Calculations on Li₈Hg (I4/mmm, tetragonal) with DFT (r2SCAN) yield a formation energy of -0.13 eV atom⁻¹.